| crystal | symmetry | system | functional | average volume per atom [Å^3/atom] |
|---|---|---|---|---|
| Hg2Zn3S2Te3 | Imm2 | -2% uniaxial strain along [100] | DFT-PBEsol | 26.4 |